Calculated properties

## baddeleyite (zirconia), Pd-on-Zr substitution, most favourable atomic arrangement for each defect charge
r²SCAN results
remark: not checked against measurements
relaxation volume of the defect with charge -2, electron chemical potential at the VBM: 4.6 Å3
trace of the relaxation volume tensor for q = -2, E_F at the CBM: 4.3 Å3
gradient of formation energy against tensile biaxial strain, (001) plane, charge -2, p-type limit (E_F at VBM): -180 meV/%
strain derivative of the defect formation energy under uniaxial tension along [100], charge state -2, Fermi level at the VBM: -68 meV/%

## body-centered cubic molybdenum, He interstitial defect, most stable configuration on the diffusion path
GGA-PBEsol results
remark: this method missed its lab check
relaxation volume ΔV_rel: 5.6 Å3

## beta-silicon nitride [P63/m, No. 176], Zr-on-Si substitution, most favourable atomic arrangement for each defect charge
HSE06 results
remark: not checked against measurements
Ω_rel at q = 0: 12.6 Å3
slope of the defect formation energy versus biaxial strain in the (001) plane (tensile positive) for charge state 0: -257 meV/%
rate of change of the formation energy with uniaxial-stress tensile strain along [100], q = 0, lowest value over orientations: -127 meV/%
highest slope of formation energy vs. tensile strain among defect orientations, uniaxial stress along [100], charge 0: -47 meV/%

## 4H-silicon carbide, Pd-on-Si substitution, most favourable atomic arrangement for each defect charge
DD-r2SCAN results
remark: not checked against measurements
relaxation volume of the defect with charge +1, electron chemical potential at the VBM: 5.5 Å3
trace of the relaxation volume tensor for q = +1, E_F at the CBM: 6.0 Å3
gradient of formation energy against tensile biaxial strain, (001) plane, charge +1, p-type limit (E_F at VBM): -108 meV/%
strain derivative of the defect formation energy under uniaxial tension along [100], charge state +1, Fermi level at the VBM: -43 meV/%